DFT results

When Cd5K in P6/mmm (without spin polarization) is calculated with r²SCAN, the volumetric mass density is 6.39 g/cm3, the cohesive energy is 1.12 eV atom⁻¹ and the density of states at the Fermi energy is 0.376 per eV per atom. When Mn2ErSi2 in I4/mmm is calculated with r²SCAN, the volumetric mass density is 7.14 g/cm3, the ΔE vs. competing phases is -56 meV atom⁻¹ and the density of states at the Fermi energy is 0.37 per eV per atom. When Bi5SnMn2La in P3m1 is calculated with r²SCAN+rVV10, the volumetric mass density is 8.81 g/cm3, the ΔE vs. competing phases is 63 meV atom⁻¹, the cohesive energy is 3.30 eV atom⁻¹ and the density of states at the Fermi energy is 0.31 per eV per atom. When InNiCu2 in P4mm is calculated with r²SCAN, the volumetric mass density is 9.29 g/cm3, the ΔE vs. competing phases is 134 meV atom⁻¹, the cohesive energy is 3.69 eV atom⁻¹ and the density of states at the Fermi energy is 0.45 per eV per atom. When ScMg2LaO5 in P21/c is calculated with r²SCAN, the volumetric mass density is 4.94 g/cm3 and the cohesive energy is 6.18 eV atom⁻¹. When Lu2ScFe2Si3 in Cmcm is calculated with r²SCAN, the volumetric mass density is 7.22 g/cm3, the ΔE vs. competing phases is 8 meV atom⁻¹, the cohesive energy is 5.16 eV atom⁻¹ and the density of states at the Fermi energy is 0.52 per eV per atom. When Tl4O(CO3) in P21/m is calculated with r²SCAN, the volumetric mass density is 8.20 g/cm3 and the cohesive energy is 4.04 eV atom⁻¹. We ran r²SCAN on Hf2FeAl3 in P4332 and found that its volumetric mass density is 8.38 g/cm3, its cohesive energy is 5.21 eV atom⁻¹ and its density of states at the Fermi energy is 0.565 per eV per atom. We ran r²SCAN+rVV10 on CuMgNiCoSe4 in P4/nmm and found that its volumetric mass density is 6.22 g/cm3, its ΔE vs. competing phases is 151 meV atom⁻¹, its cohesive energy is 3.80 eV atom⁻¹ and its density of states at the Fermi energy is 0.31 per eV per atom. When Hf2FeCuO6 in P-1 is calculated with r²SCAN+U, the volumetric mass density is 7.89 g/cm3 and the ΔE vs. competing phases is 75 meV atom⁻¹. When NiZn3S5 in Pmn21 is calculated with r²SCAN+rVV10, the volumetric mass density is 4.25 g/cm3, the ΔE vs. competing phases is 37 meV atom⁻¹, the cohesive energy is 3.58 eV atom⁻¹ and the density of states at the Fermi energy is 0.06 per eV per atom. We ran r²SCAN on ScLaSr3As4 in P21/m and found that its volumetric mass density is 4.56 g/cm3 and its cohesive energy is 4.26 eV atom⁻¹. We ran r²SCAN on WTiTh2N6 in R3 (without spin polarization) and found that its volumetric mass density is 10.23 g/cm3 and its cohesive energy is 6.87 eV atom⁻¹. We ran r²SCAN on ordered Ba0.4Sr0.6O in P-3m1 and found that its volumetric mass density is 5.56 g/cm3, its ΔE vs. competing phases is 13 meV atom⁻¹ and its cohesive energy is 5.24 eV atom⁻¹. When Al3IrWSi in Amm2 is calculated with r²SCAN, the volumetric mass density is 9.59 g/cm3, the ΔE vs. competing phases is 110 meV atom⁻¹, the cohesive energy is 5.56 eV atom⁻¹ and the density of states at the Fermi energy is 0.05 per eV per atom. When SnBi2O4 in P1 is calculated with r²SCAN+rVV10, the volumetric mass density is 8.19 g/cm3, the ΔE vs. competing phases is 69 meV atom⁻¹ and the cohesive energy is 4.28 eV atom⁻¹. When IrSnS4 in Pnma is calculated with r²SCAN+rVV10, the volumetric mass density is 6.26 g/cm3, the ΔE vs. competing phases is 11 meV atom⁻¹ and the cohesive energy is 4.41 eV atom⁻¹. We ran r²SCAN+rVV10 on Mn2GeTaSe6 in P21/m and found that its volumetric mass density is 6.38 g/cm3, its ΔE vs. competing phases is 55 meV atom⁻¹, its cohesive energy is 4.24 eV atom⁻¹ and its density of states at the Fermi energy is 0.30 per eV per atom. We ran r²SCAN on MoNiO3 in P-1 and found that its volumetric mass density is 6.52 g/cm3, its ΔE vs. competing phases is 57 meV atom⁻¹ and its cohesive energy is 5.44 eV atom⁻¹. When Al4CuCo3 in Im-3m is calculated with r²SCAN, the volumetric mass density is 6.14 g/cm3, the ΔE vs. competing phases is 25 meV atom⁻¹, the cohesive energy is 4.50 eV atom⁻¹ and the density of states at the Fermi energy is 0.33 per eV per atom. When MoTiF8 in Cmmm is calculated with r²SCAN+U+rVV10, the volumetric mass density is 4.05 g/cm3. When ordered NiTe0.5S0.5 in Pmmn is calculated with r²SCAN+rVV10, the volumetric mass density is 7.02 g/cm3, the ΔE vs. competing phases is 93 meV atom⁻¹, the cohesive energy is 4.13 eV atom⁻¹ and the density of states at the Fermi energy is 0.08 per eV per atom. We ran r²SCAN on Ga2Mn6Ge in C2/m and found that its volumetric mass density is 6.93 g/cm3, its ΔE vs. competing phases is 28 meV atom⁻¹, its cohesive energy is 3.38 eV atom⁻¹ and its density of states at the Fermi energy is 0.60 per eV per atom. We ran r²SCAN+rVV10 on halite (NaCl) and found that its volumetric mass density is 2.25 g/cm3, its ΔE vs. competing phases is -508 meV atom⁻¹ and its cohesive energy is 3.37 eV atom⁻¹. Measurements on it find a density of 2150 kg/m³, or 2.15 g/cm³ (halite, mineral cement in sandstone) and a cohesive energy of 3.3 eV per atom. When Ti3NbP5 in C2/m is calculated with r²SCAN+rVV10, the volumetric mass density is 4.29 g/cm3, the ΔE vs. competing phases is 206 meV atom⁻¹, the cohesive energy is 5.31 eV atom⁻¹ and the density of states at the Fermi energy is 0.59 per eV per atom. We ran r²SCAN+rVV10 on CuSe in F-43m and found that its volumetric mass density is 5.96 g/cm3, its cohesive energy is 3.59 eV atom⁻¹ and its density of states at the Fermi energy is 0.791 per eV per atom. As measured, CuSe (P63/mmc) has a density of 5.99 g/cm³ (298 K) and a cohesive energy of 603 kJ/mol (heats of formation). When W3S7 in P1 is calculated with r²SCAN+rVV10, the volumetric mass density is 6.65 g/cm3, the ΔE vs. competing phases is 7 meV atom⁻¹ and the cohesive energy is 5.49 eV atom⁻¹. When NbLa2O4 in Cm is calculated with r²SCAN, the volumetric mass density is 6.62 g/cm3, the ΔE vs. competing phases is 94 meV atom⁻¹, the cohesive energy is 6.87 eV atom⁻¹ and the density of states at the Fermi energy is 0.09 per eV per atom. We ran r²SCAN on MoGa2Si in P1 and found that its volumetric mass density is 7.52 g/cm3, its ΔE vs. competing phases is 154 meV atom⁻¹, its cohesive energy is 4.13 eV atom⁻¹ and its density of states at the Fermi energy is 0.31 per eV per atom. When MnSrO2 in P63mc is calculated with r²SCAN, the volumetric mass density is 4.68 g/cm3, the ΔE vs. competing phases is 166 meV atom⁻¹ and the cohesive energy is 5.00 eV atom⁻¹. When Fe(AsF6)2F in Pnma is calculated with r²SCAN+U+rVV10, the volumetric mass density is 3.54 g/cm3 and the ΔE vs. competing phases is -1 meV atom⁻¹. We ran r²SCAN+rVV10 on ZrRhSbSe5 in C2/m and found that its volumetric mass density is 6.13 g/cm3, its ΔE vs. competing phases is 41 meV atom⁻¹ and its cohesive energy is 4.36 eV atom⁻¹.